## Al2O3 on GaN(0001), interstitial H (charge -1; 2.7 Å into the GaN from the interface at the Ga face (0001) of GaN; nearest its centre are H at 0.0 Å, Ga at 1.8 Å and Ga at 1.9 Å) in a stack
PBEsol on HSE06 geometries results
remark: atoms' shifts narrowly missed their lab check; one small model of the interface; the glass has partly ordered
change in initial-state N 1s binding energy caused by the defect at one atom 3.8 Å from its centre: -0.30 eV

## EtSH adsorbed on fluorinated monoclinic ZrO2(001), with 7.5 bridging F per nm², coverage 0.93 per nm², intact
r²SCAN+rVV10 results
Q_Bader(adsorbate), net: 0.12 e
E_vac(after adsorption) − E_vac(before adsorption): -0.59 eV